DFT-PBEsol gives the neutral silicon vacancy (V_Si) in C2 Si1 Zr4 [#11] (28 atoms per supercell) an average DOS within approximately ±0.4 eV of the Fermi level of 0.575 states/eV per atom. DFT (LDA) gives neutral antisite aluminum on the silver sublattice (Al_Ag) (next to 9 Ag and 3 Al) in Ag3 Al1 [#15] (Ag-rich limit, 32-atom supercell) (remark: doubtful: it includes the strain energy of another functional's geometry) a defect formation energy of 0.2 eV. HSE12s predicts that a (11-20)-oriented Au1 Co1 O2 surface [#166] (thickness t = 10.0 Å) has a maximum atom-resolved spin moment of 3.070 μ_B. DFT-PBEsol predicts that a tin-on-indium substitution (Sn_In) in In1 Sc3 [#221] (on 1 of 8 sublattice sites) has a substitution energy of -0.7 eV. DFT-PBEsol predicts that a (100) slab of Co2 Ga2 Sr1 (thickness ≈ 10 Å, Al substituted for the outermost Ga) has a work function Φ of 3.4 eV. DFT-r2SCAN predicts that the neutral titanium vacancy (V_Ti) (13-fold site) in Fe1 Ti4 Zn1 [#123] (24 atoms per supercell) has an average DOS within approximately ±0.4 eV of the Fermi level of 0.937 states/eV per atom. r²SCAN+rVV10 predicts that Sb2 Si1 Te4 [#166] has a unit-cell parameter a of 4.221 angstrom, a unit cell dimension c of 41.47 angstrom, a ρ of 6.087 g/cm3, a mean nearest-neighbour (NN) spacing of 2.957 angstrom and an average layer spacing d_avg of 13.82 angstrom. DFT-r2SCAN gives La substituting for Sc (8-fold site) in Sc4IrPt2Zn [R-3m] (1 in 16) an average DOS within approximately ±0.4 eV of the Fermi level of 0.536 states/eV per atom. DFT-PBEsol predicts that I substituting for Se in GeSe2 [I-42d] (1 in 32) has a substitution energy of 0.9 eV. DFT-HSE06 gives a (001) slab of Nb2 W1 (thickness ≈ 10 Å, Mo substituted for the outermost Nb) a calculated band-gap energy of 0.0 eV. DFT (LDA) gives Ga1 In3 S8 Sr2 [#16] (remark: doubtful: it includes the strain energy of another functional's geometry) an enthalpy of formation of -1.1 eV per atom. DFT (LDA) gives HfTiMo2N2 [Imma] (remark: doubtful: it includes the strain energy of another functional's geometry) an enthalpy of formation of -1.4 eV per atom. DFT-r2SCAN gives the (110) surface of HfZrTi2N4 [P4mm] (11.0 Å film) a work function Φ of 2.3 eV. DFT-r2SCAN gives a titanium-on-niobium substitution (Ti_Nb) in Li1 Nb1 Te2 [#194] (on 1 of 8 sublattice sites) a unit-cell parameter a of 3.808 angstrom, a unit cell dimension c of 14.65 angstrom, an average distance from the impurity site to the 6 nearest atoms of 2.797 angstrom and a ΔV_atom/V_atom of 0.105 %. DFT (LDA) predicts that the (001) surface of VB3 [C2/m] (11.0 Å film) has an average DOS within approximately ±0.2 eV of the Fermi level of 0.482 states/eV per atom. DFT-PBEsol predicts that Hf2 N2 Ti1 [#12] has an enthalpy of formation of -1.7 eV per atom. HSE06+D3 gives Hf1 S5 Se3 Sn3 [#6] a unit-cell parameter a of 8.895 angstrom, a lattice constant b of 3.697 angstrom, a unit cell dimension c of 8.999 angstrom, a ρ of 5.232 g/cm3, a mean nearest-neighbour (NN) spacing of 2.567 angstrom and an angle between the a and c axes of the conventional cell of 91.86 °. DFT-PBEsol gives a gallium-on-iron substitution (Ga_Fe) in Al4 Fe1 Mn3 [#123] (on 1 of 4 sublattice sites) an average DOS within approximately ±0.4 eV of the Fermi level of 0.685 states/eV per atom, a spin polarization near the Fermi level of -33.46 %, a net spin magnetic moment per cell of 27.62 μ_B and a maximum atom-resolved spin moment of 2.314 μ_B. PBEsol+D3(BJ) gives a (101)-oriented Br2 Cl4 K2 S1 surface [#87] (thickness t = 5.7 Å) (remark: doubtful: it includes the strain energy of another functional's geometry) a surface energy σ of 0.3 J/m2. DFT-PBEsol predicts that a sulfur-on-phosphorus substitution (S_P) (site 2 of 3) in Ni3 P4 Ru1 Y2 [#115] (on 1 of 16 sublattice sites) has an average DOS within approximately ±0.4 eV of the Fermi level of 0.440 states/eV per atom. DFT-PBEsol predicts that Bi1 C1 Pb1 Sc4 [#63] (remark: doubtful: it relaxed to a cell whose proportions differ from the given one's by over 8%) has a volume per atom of 21 Å³ per atom. PET-MAD-S 1.6+D3(BJ) (machine-learned potential) gives a sheet of HfTiS4 [C2/m] (4 layers) a cleaving energy of 0.4 J/m2. DFT-HSE06 predicts that O8 Pb1 Sr7 [#225] has a calculated band-gap energy of 3.8 eV. AM05 gives a (11-20)-oriented Cu1 La2 Si2 Zn1 surface [#187] (thickness t = 8.3 Å) an average DOS within approximately ±0.2 eV of the Fermi level of 0.757 states/eV per atom. DFT-PBEsol predicts that Au3Ag3In2 [P3m1] has a volume per atom of 19 Å³ per atom. DFT-r2SCAN predicts that the (11-20) surface of Rb2AgRhCl6 [P-3m1] (10.4 Å film) has a mean nearest-neighbour (NN) spacing of 2.568 angstrom, a film thickness (nucleus to nucleus) of 10.29 angstrom and a shortest interatomic distance of 2.354 angstrom. DFT-r2SCAN gives a neutral Zn vacancy in La2RuZn3 [R-3m] (24-atom cell, from the pure elements) a defect formation energy of 1.4 eV. DFT-PBEsol predicts that the (100) surface of PdF4 [Fdd2] (11.5 Å film) has a mean nearest-neighbour (NN) spacing of 1.886 angstrom, a film thickness (nucleus to nucleus) of 11.25 angstrom and a shortest interatomic distance of 1.842 angstrom. rVV10 predicts that silicon monoselenide [#36] has a directionally averaged hole effective mass (harmonic mean) of 1.125 m_e. DFT-r2SCAN gives a neutral La interstitial in La2PoH4 [R-3m] (49-atom cell) a net spin magnetic moment per cell of 1 μ_B and a maximum atom-resolved spin moment of 0.135 μ_B. DFT-r2SCAN predicts that a (10-10)-oriented Bi2 Co1 In6 surface [#189] (thickness t = 20.7 Å) (remark: doubtful) has an average DOS within approximately ±0.2 eV of the Fermi level of 0.495 states/eV per atom. DFT-r2SCAN predicts that Ga substituting for In in Y4InS2 [P21/m] (1 in 4) has a unit-cell parameter a of 3.950 angstrom, a lattice constant b of 13.48 angstrom, a unit cell dimension c of 6.834 angstrom, an average distance from the impurity site to the 6 nearest atoms of 3.034 angstrom and a ΔV_atom/V_atom of -1.054 %.